DFT results

PBE0-D3(BJ) run on the gas-phase reaction [InHCl2]2 → 2 InHCl2 (remark: not checked against measurements) finished: dissociation enthalpy (T = 298 K) = 124.3 kJ mol⁻¹, ΔrS(298 K, 1 bar) = 170 J/(mol K)
ωB97M-V//PBE0-D3(BJ) run on gas-phase reaction [AlH2Br]2 → 2 AlH2Br (remark: not checked against measurements) finished: dissociation enthalpy (T = 298 K) = 120.5 kJ mol⁻¹, Gibbs free energy change of the reaction at 298 K and 1 bar = 75 kJ mol⁻¹, Gibbs free energy change of the reaction at 500 K and 1 bar = 44 kJ mol⁻¹, Gibbs free energy change of the reaction at 700 K and 1 bar = 13 kJ mol⁻¹
r2SCAN-D4//PBE0-D3(BJ) run on gas-phase reaction [GaMe2(SH)]2 → 2 GaMe2(SH) (remark: not checked against measurements) finished: dissociation enthalpy (T = 298 K) = 123.6 kJ mol⁻¹
ωB97M(2)//PBE0-D3(BJ) run on gas-phase reaction [CrO2Cl2]2 → 2 CrO2Cl2 (remark: not checked against measurements; the dimer is a loose pair) finished: dissociation enthalpy (T = 298 K) = 9.6 kJ mol⁻¹
ωB97M(2)//PBE0-D3(BJ) run on gas-phase reaction [Au(Me-amd)]2 → 2 Au(Me-amd), Me-amd: N,N'-dimethylacetamidinato (remark: not checked against measurements) finished: dissociation enthalpy (T = 298 K) = 499.9 kJ mol⁻¹
r2SCAN+rVV10//PBE0-D3(BJ) run on gas-phase reaction Ti2Cl8 → 2 TiCl4 (remark: not checked against measurements) finished: ΔH_298 of dissociation = 8.5 kJ mol⁻¹
ωB97M-V//PBE0-D3(BJ) run on gas-phase reaction [PbI2]2 → 2 PbI2 (remark: not checked against measurements) finished: dissociation enthalpy (T = 298 K) = 115.3 kJ mol⁻¹, Gibbs free energy change of the reaction at 298 K and 1 bar = 61 kJ mol⁻¹, Gibbs free energy change of the reaction at 500 K and 1 bar = 19 kJ mol⁻¹, Gibbs free energy change of the reaction at 700 K and 1 bar = -23 kJ mol⁻¹
ωB97M(2)//PBE0-D3(BJ) run on gas-phase reaction [GaH2I]2 → 2 GaH2I (remark: not checked against measurements) finished: dissociation enthalpy (T = 298 K) = 92.8 kJ mol⁻¹
CCSD(T)//PBE0-D3(BJ) run on gas-phase reaction [Mg(NMe2)2]2 → 2 Mg(NMe2)2 (remark: not checked against measurements) finished: dissociation enthalpy (T = 298 K) = 258.9 kJ mol⁻¹
ωB97M-V//PBE0-D3(BJ) run on gas-phase reaction [Zn(SMe)2]2 → 2 Zn(SMe)2 (remark: not checked against measurements) finished: dissociation enthalpy (T = 298 K) = 131.6 kJ mol⁻¹, Gibbs free energy change of the reaction at 298 K and 1 bar = 76 kJ mol⁻¹, Gibbs free energy change of the reaction at 500 K and 1 bar = 36 kJ mol⁻¹, Gibbs free energy change of the reaction at 700 K and 1 bar = -3 kJ mol⁻¹
ωB97M(2)//PBE0-D3(BJ) run on gas-phase reaction [In(OH)3]2 → 2 In(OH)3 (remark: not checked against measurements) finished: dissociation enthalpy (T = 298 K) = 205.7 kJ mol⁻¹
r2SCAN+rVV10//PBE0-D3(BJ) run on gas-phase reaction W2O4Cl4 → 2 WO2Cl2 (remark: not checked against measurements) finished: ΔH_298 of dissociation = 74.6 kJ mol⁻¹
ωB97M-V//PBE0-D3(BJ) run on the gas-phase reaction [MoH4]2 → 2 MoH4 (remark: not checked against measurements; spin-contaminated) finished: dissociation enthalpy (T = 298 K) = 189.0 kJ mol⁻¹, Gibbs free energy change of the reaction at 298 K and 1 bar = 149 kJ mol⁻¹, Gibbs free energy change of the reaction at 500 K and 1 bar = 121 kJ mol⁻¹, Gibbs free energy change of the reaction at 700 K and 1 bar = 95 kJ mol⁻¹
ωB97M-V//PBE0-D3(BJ) run on gas-phase reaction [In(NEtMe)]2 → 2 In(NEtMe) (remark: not checked against measurements) finished: dissociation enthalpy (T = 298 K) = 117.8 kJ mol⁻¹, Gibbs free energy change of the reaction at 298 K and 1 bar = 61 kJ mol⁻¹, Gibbs free energy change of the reaction at 500 K and 1 bar = 20 kJ mol⁻¹, Gibbs free energy change of the reaction at 700 K and 1 bar = -20 kJ mol⁻¹
r2SCAN+rVV10//PBE0-D3(BJ) run on the gas-phase reaction Zr2I8 → 2 ZrI4 (remark: not checked against measurements) finished: ΔH_298 of dissociation = 27.8 kJ mol⁻¹
PBE0-D3(BJ) run on the gas-phase reaction [BMe2Et]2 → 2 BMe2Et (remark: not checked against measurements; the dimer is a loose pair) finished: dissociation enthalpy (T = 298 K) = 11.2 kJ mol⁻¹, ΔrS(298 K, 1 bar) = 153 J/(mol K)
rev-vdW-DF2//PBE0-D3(BJ) run on the gas-phase reaction Mo2I8 → 2 MoI4 (remark: not checked against measurements; a ground state's spin is unsure) finished: ΔH_298 of dissociation = 34.5 kJ mol⁻¹
ωB97M-V//PBE0-D3(BJ) run on gas-phase reaction [In(NH2)]2 → 2 In(NH2) (remark: not checked against measurements) finished: dissociation enthalpy (T = 298 K) = 116.3 kJ mol⁻¹, Gibbs free energy change of the reaction at 298 K and 1 bar = 67 kJ mol⁻¹, Gibbs free energy change of the reaction at 500 K and 1 bar = 33 kJ mol⁻¹, Gibbs free energy change of the reaction at 700 K and 1 bar = 0.0 kJ mol⁻¹
CCSD(T)//PBE0-D3(BJ) run on gas-phase reaction [Ca(OMe)2]2 → 2 Ca(OMe)2 (remark: not checked against measurements) finished: dissociation enthalpy (T = 298 K) = 244.8 kJ mol⁻¹
PBE0-D3(BJ) run on gas-phase reaction [GaMeCl2]2 → 2 GaMeCl2 finished: dissociation enthalpy (T = 298 K) = 101.9 kJ mol⁻¹, ΔrS(298 K, 1 bar) = 186 J/(mol K)
ωB97M(2)//PBE0-D3(BJ) run on gas-phase reaction [BMe2I]2 → 2 BMe2I (remark: not checked against measurements) finished: dissociation enthalpy (T = 298 K) = 3.8 kJ mol⁻¹
CCSD(T)//PBE0-D3(BJ) run on gas-phase reaction [ZrMe4]2 → 2 ZrMe4 (remark: not checked against measurements) finished: dissociation enthalpy (T = 298 K) = 60.8 kJ mol⁻¹
ωB97M(2)//PBE0-D3(BJ) run on gas-phase reaction [Ge(OtBu)2]2 → 2 Ge(OtBu)2 (remark: not checked against measurements) finished: dissociation enthalpy (T = 298 K) = 100.4 kJ mol⁻¹
CCSD(T)//PBE0-D3(BJ) run on gas-phase reaction [AlH2(NH2)]2 → 2 AlH2(NH2) (remark: not checked against measurements) finished: dissociation enthalpy (T = 298 K) = 235.9 kJ mol⁻¹
ωB97M(2)//PBE0-D3(BJ) run on the gas-phase reaction [V(NEtMe)4]2 → 2 V(NEtMe)4 (remark: not checked against measurements; a ground state's spin is unsure; the dimer is a loose pair) finished: dissociation enthalpy (T = 298 K) = 20.2 kJ mol⁻¹
ωB97M-V//PBE0-D3(BJ) run on gas-phase reaction [LiH]2 → 2 LiH (remark: not checked against measurements) finished: dissociation enthalpy (T = 298 K) = 190.2 kJ mol⁻¹, Gibbs free energy change of the reaction at 298 K and 1 bar = 153 kJ mol⁻¹, Gibbs free energy change of the reaction at 500 K and 1 bar = 127 kJ mol⁻¹, Gibbs free energy change of the reaction at 700 K and 1 bar = 102 kJ mol⁻¹
r2SCAN-D4//PBE0-D3(BJ) run on gas-phase reaction [Ba(OH)2]2 → 2 Ba(OH)2 (remark: not checked against measurements) finished: dissociation enthalpy (T = 298 K) = 203.9 kJ mol⁻¹
ωB97M-V//PBE0-D3(BJ) run on gas-phase reaction [In(OSiMe3)3]2 → 2 In(OSiMe3)3 (remark: not checked against measurements) finished: dissociation enthalpy (T = 298 K) = 268.4 kJ mol⁻¹, Gibbs free energy change of the reaction at 298 K and 1 bar = 193 kJ mol⁻¹, Gibbs free energy change of the reaction at 500 K and 1 bar = 140 kJ mol⁻¹, Gibbs free energy change of the reaction at 700 K and 1 bar = 88 kJ mol⁻¹
PBE0-D3(BJ) run on gas-phase reaction [BH2(OH)]2 → 2 BH2(OH) (remark: not checked against measurements) finished: dissociation enthalpy (T = 298 K) = 38.7 kJ mol⁻¹, ΔrS(298 K, 1 bar) = 182 J/(mol K)
PBE0-D3(BJ) run on the gas-phase reaction [Ga(iPr)3]2 → 2 Ga(iPr)3 (remark: the dimer is a loose pair) finished: dissociation enthalpy (T = 298 K) = 32.4 kJ mol⁻¹, ΔrS(298 K, 1 bar) = 179 J/(mol K)
ωB97M-V//PBE0-D3(BJ) run on gas-phase reaction [Sn(OEt)2]2 → 2 Sn(OEt)2 (remark: not checked against measurements) finished: dissociation enthalpy (T = 298 K) = 175.9 kJ mol⁻¹, Gibbs free energy change of the reaction at 298 K and 1 bar = 116 kJ mol⁻¹, Gibbs free energy change of the reaction at 500 K and 1 bar = 74 kJ mol⁻¹, Gibbs free energy change of the reaction at 700 K and 1 bar = 33 kJ mol⁻¹
ωB97M-V//PBE0-D3(BJ) run on gas-phase reaction Nb2F10 → 2 NbF5 (remark: not checked against measurements) finished: ΔH_298 of dissociation = 93.3 kJ mol⁻¹